First-principles data

formula & symmetry & method & bulk modulus [GPa] \\
\hline
WMoP2As2 & Cm & PET-OMat-S (machine-learned potential) & 156 \\